r2SCAN+rVV10 predicts that the ligand transfer F* + B(CH3)3 → CH3* + BF(CH3)2, which hands CH3 to a top Al atom (originally bonded to 6 F) on α-AlF3(01-12) at its sixfold site (1.92 nm² cell) has a length of the new C-Al bond in the product of 1.95 Å.